Simulation summary

| Formula | Space group | Case | Theory | Hydrogen–carbon bond distance in the defect center [Å] |
|---|---|---|---|---|
| HfO2 | Pca21 | C on O's site next to interstitial H, charge +3, at a 3-fold site of O, C1 symmetry | PBEsol at r²SCAN's lattice | 1.113 |